r2SCAN gives the (11-20) face of Sn₂NiAuPd (space group P3m1, #156) (8.7 Å thick) a ⟨dNN⟩ of 2.603 Å, a slab thickness d between the centres of the outermost atoms of 6.937 Å and a shortest nearest-neighbor distance of 2.477 Å.

r2SCAN predicts that the (11-20) face of CuGePSe (space group R3m, #160) (5.8 Å thick) has a ⟨dNN⟩ of 2.287 Å, a slab thickness d between the centres of the outermost atoms of 4.393 Å and a shortest nearest-neighbor distance of 2.225 Å.

PBEsol gives the (010) face of HgCuO₂ (space group C2/m, #12) (7.5 Å thick) a ⟨dNN⟩ of 1.910 Å, a slab thickness d between the centres of the outermost atoms of 5.649 Å and a shortest nearest-neighbor distance of 1.841 Å.

r2SCAN+D3(BJ) predicts that a sheet of ordered Hf₀.₈Zr₀.₂Se₂ (space group C2/m, #12) (number of layers: 1) has a ⟨dNN⟩ of 2.667 Å, a z_max − z_min of the atomic positions of 3.119 Å, a unit-cell edge length a of 6.511 Å and a cell length b of 18.80 Å.

PBEsol gives the (010) face of VTiMnS₄ (space group Cm, #8) (6.5 Å thick) (remark: doubtful) a ⟨dNN⟩ of 2.254 Å, a slab thickness d between the centres of the outermost atoms of 6.536 Å and a shortest nearest-neighbor distance of 2.195 Å.

r2SCAN gives the (110) surface of Ca4Au5In (space group P4/mmm) (7.6 Å film) a ⟨dNN⟩ of 3.008 Å, a slab thickness d between the centres of the outermost atoms of 5.245 Å and a shortest nearest-neighbor distance of 2.914 Å.

HSE06 gives the (100) face of MnLi₂TeO₆ (space group C2, #5) (9.5 Å thick) a ⟨dNN⟩ of 1.863 Å, a slab thickness d between the centres of the outermost atoms of 9.390 Å and a shortest nearest-neighbor distance of 1.636 Å.

r2SCAN gives the (100) face of Y₄CS₃ (space group I4/mmm, #139) (8.1 Å thick) a ⟨dNN⟩ of 2.563 Å, a slab thickness d between the centres of the outermost atoms of 5.814 Å and a shortest nearest-neighbor distance of 2.398 Å.